Simulation summary

Crystal; Space group; Theory; Computed band gap [eV]
LaPtPO; P-1; r2SCAN+rVV10; 0.00
TaBeB; P-62m; r²SCAN; 0.00